Task: estimate the DFT (r2SCAN) result for Ge on the Ga site (GeGa) in GaCd2AgTe4 (space group No. 121) (on 1 of 4 sublattice sites).
Answer: substitution energy 1.53 eV

Task: estimate the DFT (r2SCAN) result for Zn on the Al site (ZnAl) in Al2Ag3La (space group No. 191) (on 1 of 12 sublattice sites).
Answer: substitution energy 0.14 eV